PET-OMat-S (machine-learned potential) gives Mg2AgAl [P63/mmc] a lowest ω_opt(Γ) (< 0 if imaginary) of 62.69 cm^-1.
r²SCAN predicts that BaSi4O9 [#5] (on the lattice of PbSi4O9) has a lowest ω_opt(Γ) (< 0 if imaginary) of 34.73 cm^-1, a mean high-frequency relative permittivity of 2.952 and a n_avg (long-wavelength limit, mean over directions) of 1.718.
HSE gives MgZrIrAl [#216] (on the lattice of MgZrIrIn) a lowest ω_opt(Γ) (< 0 if imaginary) of 117.7 cm^-1.
N12 gives FrCs3Br4 [#65] a lowest ω_opt(Γ) (< 0 if imaginary) of 20.99 cm^-1, a mean high-frequency relative permittivity of 2.488 and a n_avg (long-wavelength limit, mean over directions) of 1.577.